First-principles data

With rev-vdW-DF2, we obtain for Ge3Ga2Te6 in R3m (+3% biaxial strain in the (0001) plane) a strain normal to the (0001) plane of -3.377 %.
Calculations on NiMoP2 in P-3m1 (-1.6% (0001) biaxial strain) with GGA-PBEsol yield a strain normal to the (0001) plane of 1.409 %.
With GGA-PBEsol, we obtain for TlBiSe2 in R-3m (+2% biaxial strain in the (0001) plane) a strain normal to the (0001) plane of -2.328 %.
Calculations on Nb2SrBa3O9 in P6_3/mmc (-0.75% (0001) biaxial strain) with r²SCAN yield a strain normal to the (0001) plane of 0.672 %.
With GGA-PBE, we obtain for AlYO3 in R-3c (+3% (0001) biaxial strain) a strain normal to the (0001) plane of -1.340 %.
With GGA-PBE, we obtain for AlIn3As4 in R3m (-0.75% (0001) biaxial strain) a strain normal to the (0001) plane of 0.446 %.
With GGA-PBEsol, we obtain for AlInO3 in R3c (-2% (0001) biaxial strain) a strain normal to the (0001) plane of 1.533 %.
Calculations on HgPbSeTe in P6_3mc (+0.8% (0001) biaxial strain) with PBE+D3(BJ) yield a strain normal to the (0001) plane of -0.599 %.
Calculations on Zn2CdS3 in P3m1 (-1.2% (0001) biaxial strain) with GGA-PBE yield a strain normal to the (0001) plane of 0.797 %.
With GGA-PBEsol, we obtain for MoCrN2 in P-3m1 (+2% (0001) biaxial strain) a strain normal to the (0001) plane of -1.065 %.
With GGA-PBEsol, we obtain for ZnMg2O3 in P-3m1 (-2.4% (0001) biaxial strain) a strain normal to the (0001) plane of 1.294 %.
Calculations on Si5P6O25 in R-3 (+1.2% (0001) biaxial strain) with GGA-PBE yield a strain normal to the (0001) plane of -0.727 %.
With PBE+D3(BJ), we obtain for GaInTe2 in P-6m2 (-0.8% (0001) biaxial strain) a strain normal to the (0001) plane of 0.445 %.